Simulation summary

Task: estimate the rev-vdW-DF2 result for the Mo3Si(110) slab with one Sc atom substituted at the Mo site 4.1 Å below its Si-terminated surface.
Answer: vertical position of Sc above the clean surface's outermost atoms -4.06 Å, Sc displacement from the ideal lattice site 0.03 Å, d_min(Sc–Mo) 2.48 Å, d_min(Sc–Si) 2.74 Å, Bader charge of the scandium atom 1.17 e and largest atomic displacement in the host lattice 0.06 Å

Q: What does rev-vdW-DF2 give for Sc in place of one Si atom in the top plane of the Si-terminated ZrSi2(021) surface (axes c < a < b)?
A: The vertical position of Sc above the clean surface's outermost atoms is 0.54 Å, the Sc displacement from the ideal lattice site is 0.74 Å, the d_min(Sc–Si) is 2.69 Å, the d_min(Sc–Zr) is 3.01 Å, the Bader charge of the scandium atom is 0.93 e and the largest atomic displacement in the host lattice is 0.28 Å.

Q: What does rev-vdW-DF2 give for Sc substituting for one Si atom at a depth of 1.9 Å in Si-terminated TaSi2(10-12)?
A: The vertical position of Sc above the clean surface's outermost atoms is -1.94 Å, the Sc displacement from the ideal lattice site is 0.11 Å, the d_min(Sc–Si) is 2.68 Å, the d_min(Sc–Ta) is 2.70 Å, the Bader charge of the scandium atom is 1.18 e and the largest atomic displacement in the host lattice is 0.24 Å.

Task: estimate the rev-vdW-DF2 result for Sc in place of one Si atom in the top plane of the Si-terminated C49-TiSi2(021) surface (axes a < c < b) (remark: the real surface would probably be partly covered by its own adatoms).
Answer: vertical position of Sc above the clean surface's outermost atoms 0.51 Å, Sc displacement from the ideal lattice site 0.74 Å, d_min(Sc–Si) 2.69 Å, d_min(Sc–Ti) 2.87 Å, Bader charge of the scandium atom 1.07 e and largest atomic displacement in the host lattice 0.25 Å